Calculated properties

| Compound | Case | Theory | Remark | Result |
|---|---|---|---|---|
| 6L WSe2 with AbA-BcB-CaC-AbA-BcB-AbA stacking | bottom-up stacking notation, uppercase anions | optB86b-vdW | not checked against measurements | energy of the valence band top measured from the vacuum level above -5.041 eV; conduction-band minimum (CBM) measured from the upper-surface vacuum level -4.030 eV |
| ZrSSe-GaSe heterobilayer in AbbA CbA stacking with ZrSSe uppermost, its Se atoms at the interface, Zr in the middle and S outermost | stacking sequence read from the bottom up, capital letters denote anions, lattice-matched by strain | rev-vdW-DF2 with spin-orbit coupling | not checked against measurements | E_VBM − E_vac (top-side vacuum, k at 0.14 of Γ→K) -5.853 eV; projected weight of the highest-energy valence band state on layer 1 from the bottom 79 %; projected weight of the highest-energy valence band state on layer 2 from the bottom 21 %; conduction band minimum at M relative to the top vacuum level -5.317 eV; CBM weight on layer 1 from the bottom 1 %; CBM weight on layer 2 from the bottom 99 % |